DFT results

Calculations on an O atom (bonded to 1 In, 1 Ga and 1 Zn at 1.86 to 2.05 Å) in amorphous InGaZnO4 (cooled at 3 K/ps) (defect-free, quenched sample 5) with r2SCAN with semicore states (remark: such values missed their lab check; a learned potential made the glass) yield a ¹⁷O quadrupolar coupling constant C_Q of 4.62 MHz.